DFT results

Ba₂MgPd [R3m] by r2SCAN+rVV10 -> average volume per atom 40 Å^3/atom
BaCaMgAsP [Cmc2₁], aluminum on the magnesium site (Al_{Mg}) by r2SCAN+rVV10 with HSE06 band edges (remark: further charges may be stable) -> (+/0) thermodynamic transition level above the valence band edge 1.29 eV, (+/0) thermodynamic transition level below the conduction band edge 0.02 eV
SrAu₂S₂ [I4₁/amd], gold interstitial (Auᵢ) by r2SCAN+rVV10 with HSE06 band edges -> number of unpaired spins in charge state +1 0.00, number of unpaired spins in charge state 0 1, number of unpaired spins in charge state -1 0.00, number of unpaired spins in charge state -2 1, number of unpaired spins in charge state -3 0.00
CoPdP [P4/nmm], neutral palladium-site vacancy (V_{Pd}), Pd-rich by r²SCAN -> E_form 1.0 eV